We ran hybrid DFT (HSE06) on YCr(PO4)2 [P-3m1] and found that its calculated smallest direct band-gap energy E_g,dir is 5.19 eV.
When Ba2CuReO6 [R-3m] is calculated with DFT (r2SCAN), the mean Bader effective charge Q_B of Ba is 1.63 e, the mean Bader effective charge Q_B of Cu is 0.93 e, the mean Bader effective charge Q_B of Re is 2.99 e and the mean Bader effective charge Q_B of O is -1.19 e.
We ran DFT (r2SCAN) on ZrRu3Ga2 [P-3m1] and found that its volume per atom is 14.7 Å^3/atom.
When Sr2Cu2Zn15 [R-3m] is calculated with DFT (r2SCAN), the ε″ (interband, 0.5 eV) is 124, the ε″ (interband, 0.75 eV) is 73, the ε″ (interband, 1 eV) is 49, the ε″ (interband, 1.25 eV) is 34, the ε″ (interband, 1.5 eV) is 27 and the ε″ (interband, 2 eV) is 20.